1. Ru-site Si at the commensurate RuAl(110)/TiN(111) heterointerface, N-terminated on the TiN side, areal solute density 1/1.64 nm⁻², commensurate 13:21 surface cells, θ = 11.3°, ε(TiN) = 1.7%, -1.2%: RPBE (remark: the same calculation in r2SCAN missed its lab check; an idealized interface, with no sites tried inside the TiN) ΔW_sep per solute atom (Rice-Wang), solute on the RuAl fracture surface, negative for embrittlement -0.12 eV
2. Ti_Sc substitutional defect at the Σ3 (112)[1-10] symmetric tilt GB in Al3Sc (L1_2), one solute per 1.64 nm² of boundary area: r2SCAN (remark: not checked against measurements; the host has moments that may be an artifact; the cut leaves faces that lie above the crystal's plain ones) Rice-Wang embrittlement energy per solute atom, signed negative for embrittlers and positive for cohesion enhancers, solute not redistributed after cleavage 0.72 eV, ΔW_sep per unit area, no solute redistribution after cleavage 0.07 J/m^2, surface binding energy of the solute with respect to a substitutional site in bulk Al3Sc, solute left in place on cleavage, negative for binding 0.28 eV
3. W at the Ru(0001)/Si-terminated 3C-SiC(111) coincidence interface, areal solute density 1/0.76 nm⁻², commensurate 4:3 surface cells, θ = 30°, ε(SiC) = 1.4%, 1.4%: PBEsol (remark: the same calculation in r2SCAN missed its lab check; an idealized interface, with no sites tried inside the SiC) change in Griffith work of interfacial separation per solute atom (Rice-Wang, negative if embrittling), solute on the ruthenium fracture surface 0.05 eV
4. Mn on the Ni site at the (101) twin boundary in MnP-type NiSi, one solute per 1.01 nm² of boundary area: r2SCAN (remark: not checked against measurements; the fracture surfaces are metastable) effect of solute on work of separation, per solute atom, Rice-Wang (positive = cohesion-enhancing, negative = embrittling), ground-state solute site on either fracture surface -0.72 eV, Δ(2γ_int), solute at its most stable site on either fracture surface -0.11 J/m^2, energy to transfer the solute from a substitutional site in bulk NiSi to its most stable site on either fracture surface -0.76 eV
5. Ti segregated at the Σ3 (112)[1-10] symmetric tilt grain boundary in fcc Cu, one solute per 0.63 nm² of boundary area: r2SCAN (remark: only its sign was checked against measurements) effect of solute on work of separation, per solute atom, Rice-Wang (positive = cohesion-enhancing, negative = embrittling), ground-state solute site on either fracture surface 0.10 eV, Δ(2γ_int), solute at its most stable site on either fracture surface 0.03 J/m^2
6. zirconium at the Σ17 (530)[001] symmetric tilt boundary of bcc Mo, one solute per 0.87 nm² of boundary area: PBEsol (remark: only its sign in r2SCAN was checked against measurements) effect of solute on work of separation, per solute atom, Rice-Wang (positive = cohesion-enhancing, negative = embrittling), ground-state solute site on either fracture surface -0.60 eV
7. Hf at the [1-210](10-11) STGB in hcp Ru (tilt axis [1-210], boundary plane (10-11)), one solute per 0.66 nm² of boundary area: RPBE (remark: only its sign in r2SCAN was checked against measurements) Rice-Wang embrittlement energy per solute atom, signed negative for embrittlers and positive for cohesion enhancers, solute not redistributed after cleavage -0.27 eV
8. interstitial H at the coincidence interface of RuAl(110) with Si-terminated 3C-SiC(111), one solute atom per 1.64 nm², matched at 13:20 surface cells, rotated by 16.1°, SiC strained by 0.8% and -1.3%: PBEsol (remark: the same calculation in r2SCAN missed its lab check; an idealized interface, with no sites tried inside the SiC) ΔW_sep per solute atom (Rice-Wang), solute on the RuAl fracture surface, negative for embrittlement -0.37 eV
9. interstitial C at the Σ5 (310)[001] symmetric tilt grain boundary in fluorite CoSi2, one solute atom per 0.89 nm²: PBEsol (remark: not checked against measurements; the fracture surfaces are metastable) Rice-Wang embrittlement energy per solute atom, signed negative for embrittlers and positive for cohesion enhancers, solute not redistributed after cleavage -0.64 eV
10. θ-CuAl2 with Ru substituted on Al sites at the (101)[010] symmetric tilt grain boundary, one solute per 0.92 nm² of boundary area: RPBE (remark: not checked against measurements; a lower structure of the clean boundary exists) effect of solute on work of separation, per solute atom, Rice-Wang (positive = cohesion-enhancing, negative = embrittling), ground-state solute site on either fracture surface 0.52 eV
11. tin at the coincidence-lattice interface of rhodium (111) with the aluminum-terminated (0001) face of α-phase Al2O3, areal solute density 1/0.75 nm⁻², commensurate 3:1 surface cells, θ = 30°, ε(Al2O3) = -2.2%, -2.2%: RPBE (remark: the same calculation in r2SCAN missed its lab check; an idealized interface, with no sites tried inside the Al2O3; the cell's two interfaces act on each other across the thin layer; a lower structure may exist; a lower, rearranged form isn't counted) change in Griffith work of interfacial separation per solute atom (Rice-Wang, negative if embrittling), solute on the rhodium fracture surface -1.00 eV
12. interstitial O at the coincidence interface of B20 CoSi(001) with Ta-terminated WC-type TaN(0001), areal solute density 1/1.54 nm⁻², commensurate 8:21 surface cells, θ = 0°, ε(TaN) = -0.5%, -1.5%: RPBE (remark: the same calculation in r2SCAN missed its lab check; an idealized interface, with no sites tried inside the TaN; the interface was relaxed in a higher electronic state; the host has moments that may be an artifact; the conductor would break within itself first) ΔW_sep per solute atom (Rice-Wang), solute on the TaN fracture surface, negative for embrittlement -3.00 eV
13. Cu_Ru at the Σ3 (111)[1-10] STGB in CsCl-type RuAl, one solute per 0.62 nm² of boundary area: RPBE (remark: not checked against measurements; the fracture surfaces are metastable) effect of solute on work of separation, per solute atom, Rice-Wang (positive = cohesion-enhancing, negative = embrittling), ground-state solute site on either fracture surface -1.48 eV
14. interstitial C at the (114)[1-10] symmetric tilt grain boundary in C11b WSi2, one solute atom per 0.82 nm²: PBEsol (remark: not checked against measurements) effect of solute on work of separation, per solute atom, Rice-Wang (positive = cohesion-enhancing, negative = embrittling), ground-state solute site on either fracture surface -1.44 eV
15. interstitial O at the coincidence interface of tetragonal WSi2(110) with Ti-terminated TiN(111), areal solute density 1/0.71 nm⁻², commensurate 4:9 surface cells, θ = 0.2°, ε(TiN) = 1.2%, 0.4%: PBEsol (remark: the same calculation in r2SCAN missed its lab check; an idealized interface, with no sites tried inside the TiN; the conductor would break within itself first) ΔW_sep per solute atom (Rice-Wang), solute on the TiN fracture surface, negative for embrittlement -2.88 eV
16. Bi solute at the Σ7(321)[-111] STGB of fcc Al, one solute per 1.19 nm² of boundary area: PBEsol (remark: only its sign in r2SCAN was checked against measurements) Rice-Wang embrittlement energy per solute atom, signed negative for embrittlers and positive for cohesion enhancers, solute not redistributed after cleavage -0.54 eV
17. interstitial H at the MoSi2(110)/TaN(0001) coincidence interface (tetragonal MoSi2, Ta-terminated WC-type TaN), areal solute density 1/0.71 nm⁻², commensurate 4:9 surface cells, θ = 0.1°, ε(TaN) = 2.8%, 2.5%: PBEsol (remark: the same calculation in r2SCAN missed its lab check; an idealized interface, with no sites tried inside the TaN; the conductor would break within itself first) ΔW_sep per solute atom (Rice-Wang), solute on the MoSi2 fracture surface, negative for embrittlement -0.36 eV
18. carbon at the coincidence-lattice interface of iridium (111) with the nitrogen-terminated (111) face of TiN, areal solute density 1/1.02 nm⁻², commensurate 16:13 surface cells, θ = 13.9°, ε(TiN) = 0.8%, 0.8%: PBEsol (remark: the same calculation in r2SCAN missed its lab check; an idealized interface, with no sites tried inside the TiN) change in Griffith work of interfacial separation per solute atom (Rice-Wang, negative if embrittling), solute on the iridium fracture surface -1.00 eV
19. B substituting for Si at the coincidence interface of tetragonal WSi2(110) with Si-terminated 3C-SiC(111), areal solute density 1/0.71 nm⁻², commensurate 4:9 surface cells, θ = 0.2°, ε(SiC) = -1.7%, -2.5%: PBEsol (remark: the same calculation in r2SCAN missed its lab check; an idealized interface, with no sites tried inside the SiC; includes a transfer of charge that parted faces wouldn't have) ΔW_sep per solute atom (Rice-Wang), solute on the SiC fracture surface, negative for embrittlement 0.30 eV
20. Cu solute at the CSL-matched Mo(110)‖Ru(0001) interface, one solute per 1.05 nm² of interface, lattice-matched at 15:16 surface cells with a 24.7° twist, mismatch strain of 3% and 0.9% taken up by Ru: r2SCAN (remark: this method missed its lab check; an idealized interface, with no sites tried inside the Ru) change in Griffith work of interfacial separation per solute atom (Rice-Wang, negative if embrittling), solute on the ruthenium fracture surface 0.03 eV, ΔW_sep (solute on the Ru fracture surface) 0.00 J/m^2
21. S substituting for Ti at the coincidence interface of C54 TiSi2(001) with Ta-terminated WC-type TaN(0001), a single solute atom per 1.38 nm², 7:19 in-plane cell ratio, misoriented by 4.2°, TaN strained -1.2%/-1.8%, shortest axis taken as a and longest as c: r2SCAN (remark: this method missed its lab check; an idealized interface, with no sites tried inside the TaN; the host has moments that may be an artifact; the conductor would break within itself first) ΔW_sep per solute atom (Rice-Wang), solute on the TaN fracture surface, negative for embrittlement -3.90 eV, ΔW_sep/A, solute on the TaN fracture surface -0.45 J/m^2
22. hydrogen at the Σ5 (210)[001] symmetric tilt grain boundary in bcc tungsten, one solute per 0.90 nm² of boundary area: RPBE (remark: only its sign in r2SCAN was checked against measurements) effect of solute on work of separation, per solute atom, Rice-Wang (positive = cohesion-enhancing, negative = embrittling), ground-state solute site on either fracture surface -0.88 eV
23. Ru segregated to the coincidence interface between Mo(110) and TiN(001), areal solute density 1/0.84 nm⁻², commensurate 12:10 surface cells, θ = 26.2°, ε(TiN) = -1.9%, -4.1%: RPBE (remark: the same calculation in r2SCAN missed its lab check; an idealized interface, with no sites tried inside the TiN; the fracture surfaces are metastable) ΔW_sep per solute atom (Rice-Wang), solute on the TiN fracture surface, negative for embrittlement 3.29 eV
24. B substituting for Si at the coincidence interface of Si-terminated NiSi2(111) with Ti-terminated TiN(111), one solute atom per 0.88 nm², matched at 7:12 surface cells, rotated by 10.9°, TiN strained by -2.8% and -2.8%: RPBE (remark: the same calculation in r2SCAN missed its lab check; an idealized interface, with no sites tried inside the TiN; the conductor would break within itself first) ΔW_sep per solute atom (Rice-Wang), solute on the TiN fracture surface, negative for embrittlement 0.63 eV
25. Al on the Ni sublattice at the Σ5 (210)[001] symmetric tilt GB of NiSi2 with the fluorite structure, one solute per 1.30 nm² of boundary area: PBEsol (remark: not checked against measurements; the fracture surfaces are metastable; the cut leaves faces that lie above the crystal's plain ones) effect of solute on work of separation, per solute atom, Rice-Wang (positive = cohesion-enhancing, negative = embrittling), ground-state solute site on either fracture surface -0.98 eV
26. Co solute at the CSL-matched Cu(111)‖Ti(0001) interface, one solute per 0.66 nm² of interface, lattice-matched at 4:3 surface cells with a 30° twist, mismatch strain of -0.6% and -0.6% taken up by Ti: RPBE (remark: the same calculation in r2SCAN missed its lab check; an idealized interface, with no sites tried inside the Ti; the conductor would break within itself first) change in Griffith work of interfacial separation per solute atom (Rice-Wang, negative if embrittling), solute on the copper fracture surface 0.51 eV
27. interstitial C atom at the TiN(111)/Al3Sc(111) coincidence interface with N termination on the TiN side, areal solute density 1/0.87 nm⁻², commensurate 1:4 surface cells, θ = 0°, ε(TiN) = -3.4%, -3.4%: r2SCAN (remark: this method missed its lab check; an idealized interface, with no sites tried inside the TiN; the conductor would break within itself first) ΔW_sep per solute atom (Rice-Wang), solute on the TiN fracture surface, negative for embrittlement -0.96 eV, ΔW_sep/A, solute on the TiN fracture surface -0.18 J/m^2
28. substitutional S at the Al site of the Σ5 (210)[001] symmetric tilt grain boundary in CsCl-type NiAl, one solute per 0.73 nm² of boundary area: r2SCAN (remark: not checked against measurements; the host has moments that may be an artifact) effect of solute on work of separation, per solute atom, Rice-Wang (positive = cohesion-enhancing, negative = embrittling), ground-state solute site on either fracture surface -2.05 eV, Δ(2γ_int), solute at its most stable site on either fracture surface -0.45 J/m^2, energy to transfer the solute from a substitutional site in bulk NiAl to its most stable site on either fracture surface -3.95 eV
29. W_Ir at the Σ3 (111)[1-10] STGB in CsCl-type IrAl, one solute per 0.62 nm² of boundary area: r2SCAN (remark: not checked against measurements; the fracture surfaces are metastable) Rice-Wang embrittlement energy per solute atom, signed negative for embrittlers and positive for cohesion enhancers, solute not redistributed after cleavage 0.15 eV, ΔW_sep per unit area, no solute redistribution after cleavage 0.04 J/m^2, surface binding energy of the solute with respect to a substitutional site in bulk IrAl, solute left in place on cleavage, negative for binding 0.52 eV
30. Ta at the coincidence interface of Cu(111) with Ti-terminated TiN(111), one solute atom per 0.66 nm², matched at 4:3 surface cells, rotated by 30°, TiN strained by -2.4% and -2.4%: PBEsol (remark: the same calculation in r2SCAN missed its lab check; an idealized interface, with no sites tried inside the TiN; the conductor would break within itself first) change in Griffith work of interfacial separation per solute atom (Rice-Wang, negative if embrittling), solute on the copper fracture surface 0.41 eV
31. Si at the coincidence interface of Ru(0001) with O-terminated α-quartz SiO2(0001), one solute atom per 0.82 nm², matched at 13:4 surface cells, rotated by 13.9°, SiO2 strained by -0.9% and -0.9%: PBEsol (remark: the same calculation in r2SCAN missed its lab check; an idealized interface, with no sites tried inside the SiO2; a lower, rearranged form isn't counted; the fracture surfaces are metastable; the bare oxygen-rich face may have a lower form) change in Griffith work of interfacial separation per solute atom (Rice-Wang, negative if embrittling), solute on the ruthenium fracture surface 0.47 eV
32. Al substituting for Co at the coincidence interface of Si-terminated CoSi2(111) with Ti(0001), one solute per 0.86 nm² of interface, lattice-matched at 7:12 surface cells with a 10.9° twist, mismatch strain of -2.2% and -2.2% taken up by Ti: RPBE (remark: the same calculation in r2SCAN missed its lab check; an idealized interface, with no sites tried inside the Ti; the partner has distorted; the fracture surfaces are metastable; the interface was relaxed in a higher electronic state; the conductor would break within itself first) change in Griffith work of interfacial separation per solute atom (Rice-Wang, negative if embrittling), solute on the titanium fracture surface -1.17 eV